Simulation summary

r²SCAN+rVV10 run on triclinic C2H6K3O8P (space group P-1, #2) finished: EFG Vzz (P) = 5.89 ×10²¹ V/m², EFG asymmetry (P) = 0.14
r²SCAN+rVV10 run on trigonal Mg2Ga2Te2S3 (space group P-3m1, #164) finished: Ga NQCC (absolute value) = 29.8 MHz, max. NQR freq. (Ga) = 14.9 MHz, EFG Vzz (Te) = -12.6 ×10²¹ V/m², EFG asymmetry (Te) = 0.00
r²SCAN run on tetragonal Zr2RuRh (space group P4/mmm, #123) finished: Zr-4d N(EF) per eV per Zr atom = 0.66, Ru-4d N(EF) per eV per Ru atom = 0.53, Rh-4d N(EF) per eV per Rh atom = 0.89
r²SCAN run on tetragonal CaPd6Sb (space group P4/mmm, #123) finished: Drude plasma energy ħΩ_p = 3.91 eV, square root of the mean-square Fermi velocity = 4.99 ×10⁵ m/s, electrical resistivity times electron MFP = 18.5 ×10⁻¹⁶ Ω m², lowest Drude plasma frequency = 3.59 eV, plasma frequency along the direction where it is highest = 4.46 eV, ρλ product along the best axis = 14.4 ×10⁻¹⁶ Ω m²
r²SCAN run on Sc3Ga4 (space group Immm) finished: per-atom electron population of the occupied Sc(3d) states = 1.9, Sc 3d-band center vs. EF (occupied states) = -1.62 eV, per-atom electron population of the occupied Ga(4s) states = 1.1, Ga 4s-band center vs. EF (occupied states) = -7.04 eV, per-atom electron population of the occupied Ga(4p) states = 2.4, Ga 4p-band center vs. EF (occupied states) = -3.06 eV
r²SCAN+rVV10 run on Pb3WO6 (space group P21/c) finished: per-atom electron population of the occupied Pb(6s) states = 1.8, barycentre of the filled part of the Pb 6s band referenced to the valence band edge Ev = -5.83 eV, per-atom electron population of the occupied Pb(6p) states = 1.0, barycentre of the filled part of the Pb 6p band referenced to the valence band edge Ev = -2.97 eV, per-atom electron population of the occupied W(5d) states = 3.1, barycentre of the filled part of the W 5d band referenced to the valence band edge Ev = -4.60 eV
r²SCAN run on rhombohedral ScZrPd2Sn2 (space group R3m, #160) finished: product of resistivity and electron mean free path along the least favourable axis = 36.7 ×10⁻¹⁶ Ω m²
r²SCAN run on monoclinic Ba2CuAu6Bi (space group C2/m, #12) finished: EFG Vzz (Ba) = 2.57 ×10²¹ V/m², EFG asymmetry (Ba) = 0.74, Ba NQCC (absolute value) = 14.7 MHz, max. NQR freq. (Ba) = 7.99 MHz, EFG Vzz (Cu) = -3.82 ×10²¹ V/m², EFG asymmetry (Cu) = 0.19
r²SCAN run on tetragonal LaNiIn3 (space group I4mm, #107) finished: product of resistivity and electron mean free path along the least favourable axis = 15.4 ×10⁻¹⁶ Ω m²
r²SCAN run on monoclinic LiBaBO3 (space group P21/c, #14) finished: bulk modulus K = 72 GPa
r²SCAN+rVV10 run on rhombohedral Si3H (space group R-3m, #166) finished: electron DOS effective mass = 2.4 mₑ, effective density of states for electrons at T = 300 K = 9.2e+19 cm^-3, splitting between the lowest and second-lowest conduction bands = 0.45 eV, hole eff. mass = 0.52 mₑ, effective hole mass for density of states calculations = 1.9 mₑ, effective density of states in the valence band at 300 K = 6.5e+19 cm^-3
r²SCAN+U run on monoclinic NiIn2PuO8 (space group C2/m, #12) finished: electron DOS effective mass = 2.3 mₑ, effective density of states for electrons at T = 300 K = 9e+19 cm^-3, ΔE to next CB (same spin) = 0.42 eV, hole eff. mass = 4.1 mₑ, effective hole mass for density of states calculations = 5.8 mₑ, effective density of states in the valence band at 300 K = 3.5e+20 cm^-3
r²SCAN+rVV10 run on orthorhombic Rb2NaInBi2 (space group Ibam, #72) finished: convex hull distance ΔE_hull = 0.0 meV atom⁻¹, cohesive energy Ec = 2.28 eV per atom, density = 5.31 g cm⁻³, SOC-corrected formation energy = -0.523 eV per atom
r²SCAN run on Pd5InP (space group P4/mmm) finished: density of states at the Fermi level = 0.15 per eV per atom
r²SCAN+rVV10 run on K2Se5S4 (space group P1) finished: Bader volume averaged over K sites = 22.1 Å³, Bader volume averaged over Se sites = 32.5 Å³, Bader volume averaged over S sites = 27.6 Å³
r²SCAN run on V4Cr3Fe (space group P4/mmm) finished: product of resistivity and electron mean free path along the least favourable axis = 10.4 ×10⁻¹⁶ Ω m², spin polarization of the current = -42 %